{"compound": "MoZn5", "space_group": "P-62m", "method": "HSE06", "DOS within ~0.2 eV of EF [states/eV per atom]": 0.362, "Hill shear modulus [GPa]": 44.63, "E_Hill [GPa]": 117.5, "elastic stiffness coefficient c11 [GPa]": 143.1, "elastic stiffness coefficient c12 [GPa]": 91.72, "elastic stiffness coefficient c13 [GPa]": 69.27}
{"compound": "α-Ga2O3", "space_group": "R-3c", "system": "shear strain of +2.25% between the [0001] and [11-20] directions", "method": "PBEsol", "E(ε) − E(0) [meV/atom]": 1.247, "shear stress τ [GPa]": 1.806}
{"compound": "Cd5BeS3Te3", "space_group": "Cm", "method": "MACE-MPA-0 (machine-learned potential)", "remark": "without LO-TO splitting", "highest Γ-point phonon frequency [1/cm]": 418}
{"compound": "BaSrSc4O8", "space_group": "P-31m", "system": "constrained to the BaSrAl4O8 lattice", "method": "r2SCAN", "calculated lowest direct band-gap energy E_dir [eV]": 5.150}
{"compound": "BaHgGe", "space_group": "P63/mmc", "method": "SevenNet-0 (machine-learned potential)", "compression modulus [GPa]": 34}
{"compound": "Fe5Pt4Ni", "space_group": "P4/mmm", "system": "-1.5% [001] uniaxial strain", "method": "HSE06", "V/N [Å³ per atom]": 13.7}
{"compound": "Sc3AlO", "space_group": "Pm-3m", "method": "r²SCAN-L", "V/N [Å³ per atom]": 16.6}
{"compound": "RbScSSe", "space_group": "R3m", "system": "constrained to the KScSSe lattice", "method": "r2SCAN", "elastic stiffness coefficient c33 [GPa]": 112.0, "elastic stiffness coefficient c44 [GPa]": 42.19, "Poisson's ratio (Voigt–Reuss–Hill average)": 0.265, "longitudinal sound velocity vl (polycrystalline) [km s⁻¹]": 5.156, "vt (polycrystal) [km s⁻¹]": 2.915, "elastic-constant Debye temperature TD [K]": 332.0}
{"compound": "Cu3AgTiTe4", "space_group": "I222", "system": "(001) plane strained biaxially by -2.4%", "method": "GLLB-SC", "conduction-band effective mass [m_e]": 0.77}
{"compound": "In2Au4SbBi", "space_group": "F222", "method": "PET-MAD-S 1.6 (machine-learned potential)", "remark": "doubtful: it relaxed to a cell whose proportions differ from the given one's by over 8%", "V/N [Å³ per atom]": 23.6}
{"compound": "Mn2CoSi", "space_group": "F-43m", "method": "SOGGA", "net magnetization [Bohr magnetons per atom]": 0.75}
{"compound": "SrB2S4", "space_group": "Cccm", "method": "PET-MAD-S 1.6 (machine-learned potential)", "Hill shear modulus [GPa]": 30.85, "E_Hill [GPa]": 76.34, "energy difference ΔE with respect to the R-3 phase [meV/atom]": -39.42, "Poisson's ratio (Voigt–Reuss–Hill average)": 0.237, "longitudinal sound velocity vl (polycrystalline) [km s⁻¹]": 5.579, "vt (polycrystal) [km s⁻¹]": 3.275}
{"compound": "RbCN", "space_group": "R3m", "method": "HSE06+BSE", "electron–hole binding energy of the lowest direct excitonic state [eV]": 2.694, "lowest dipole-allowed exciton energy [eV]": 4.608, "n(589 nm) with excitonic effects": 1.635}
{"compound": "Ti2I5Br", "space_group": "Cm", "method": "r²SCAN+rVV10", "net magnetization [Bohr magnetons per atom]": 0.25}
{"compound": "Zr4Ti2BSb2", "space_group": "Amm2", "system": "(100) plane strained biaxially by +2%", "method": "r2SCAN", "a-axis length [Å]": 3.688, "lattice constant b [Å]": 12.93, "lattice constant c [Å]": 7.454, "density ρ [g cm⁻³]": 6.680, "mean nearest-neighbor separation [Å]": 2.701, "minimum first-shell coordination distance d_min of Zr [Å]": 2.565}
{"compound": "La6GdSe8", "space_group": "Fm-3m", "method": "r2SCAN", "largest on-site spin moment [μ_B]": 7.088, "Poisson's ratio (Voigt–Reuss–Hill average)": 0.268, "longitudinal sound velocity vl (polycrystalline) [km s⁻¹]": 4.237, "vt (polycrystal) [km s⁻¹]": 2.384, "elastic-constant Debye temperature TD [K]": 254.3}